Simulation summary

| compound | space group | system | method | remark | highest-frequency Γ mode without LO–TO splitting [1/cm] |
|---|---|---|---|---|---|
| cubic AlNb<sub>2</sub>Mo | Fm-3m, No. 225 | - | PET-OMat-S (machine-learned potential) | without LO-TO splitting | 308 |
| orthorhombic Ag<sub>3</sub>CuAl<sub>4</sub> | Pmmm, No. 47 | - | EAM (force field) | without LO-TO splitting | 273 |
| monoclinic KLi<sub>2</sub>Ag<sub>3</sub>O<sub>6</sub> | C2/m, No. 12 | - | MACE-MPA-0 (machine-learned potential) | without LO-TO splitting | 538 |
| tetragonal BePb<sub>3</sub>S<sub>4</sub> | I-42m, No. 121 | - | PET-OMat-S (machine-learned potential) | without LO-TO splitting | 397 |
| YLa2O4Cl | P4/mmm | - | DFT-PBEsol | without LO-TO splitting | 552 |
| tetragonal Rh<sub>2</sub>ZnNiBi<sub>8</sub> | I4/mmm, No. 139 | - | PET-OMat-S (machine-learned potential) | without LO-TO splitting | 124 |
| NbCo3Al2 | P4/mmm | - | DFT-PBEsol | without LO-TO splitting | 385 |
| Nb2CoCuAl4 | R-3m | - | SevenNet-0 (machine-learned potential) | without LO-TO splitting | 374 |
| cubic Bi<sub>2</sub>Si<sub>2</sub>O<sub>7</sub> | Fd-3m, No. 227 | - | MACE-MPA-0 (machine-learned potential) | without LO-TO splitting | 676 |
| monoclinic Cu<sub>3</sub>BiSe<sub>4</sub> | C2/m, No. 12 | - | PET-OMAD-S (machine-learned potential) | without LO-TO splitting | 243 |
| cubic carbon diselenide (CSe<sub>2</sub>) | Pa-3, No. 205 | external pressure of 6 GPa | rVV10 | without LO-TO splitting | 1246 |
| trigonal InAl<sub>2</sub> | P-3m1, No. 164 | biaxial ε<sub>∥</sub> = -1%, (0001) plane | DFT-PBEsol | without LO-TO splitting | 256 |
| tetragonal La<sub>2</sub>YScGa<sub>4</sub> | P4/mmm, No. 123 | - | PET-OMAD-S (machine-learned potential) | without LO-TO splitting | 205 |
| trigonal Sn<sub>3</sub>Sb<sub>2</sub>Se<sub>6</sub> | P-31m, No. 162 | - | PET-MAD-S 1.6 (machine-learned potential) | without LO-TO splitting | 179 |
| orthorhombic Mg<sub>3</sub>In<sub>2</sub>Sn<sub>3</sub> | Immm, No. 71 | - | PET-OMAD-S (machine-learned potential) | without LO-TO splitting | 198 |
| Ca2MnBiO6 | C2/m | - | MACE-MPA-0 (machine-learned potential) | without LO-TO splitting | 652 |
| tetragonal SbAsSe | P4/nmm, No. 129 | - | DFT-r2SCAN | without LO-TO splitting | 135 |
| rhombohedral HgZnSSe | R3m, No. 160 | - | DFT-r2SCAN | without LO-TO splitting | 271 |
| tetragonal Mn<sub>2</sub>Au<sub>3</sub> | I4/mmm, No. 139 | - | DFT-PBEsol | without LO-TO splitting | 206 |
| triclinic C<sub>26</sub>H<sub>26</sub>S<sub>2</sub> | P-1, No. 2 | external pressure of 4 GPa | rVV10 | without LO-TO splitting | 3180 |
| tetragonal Ca<sub>4</sub>PSe<sub>2</sub>Cl | I4/mmm, No. 139 | - | MACE-MPA-0 (machine-learned potential) | without LO-TO splitting | 237 |
| tetragonal Ca<sub>5</sub>Au<sub>4</sub>Ga | P4/mmm, No. 123 | - | SevenNet-0 (machine-learned potential) | without LO-TO splitting | 166 |
| tetragonal Zn<sub>2</sub>Cd<sub>2</sub>SSe<sub>3</sub> | P-42<sub>1</sub>m, No. 113 | - | SevenNet-0+D3(BJ) (machine-learned potential) | without LO-TO splitting | 272 |
| tetragonal MgCoNi<sub>2</sub>B | P4/mmm, No. 123 | - | PET-OMat-S (machine-learned potential) | without LO-TO splitting | 668 |